{"compound": "Ni4P3Y", "space_group": "P4/mmm", "method": "r2SCAN+rVV10", "work of adhesion to sapphire(0001) (r2SCAN+rVV10) [J/m2]": 1.90}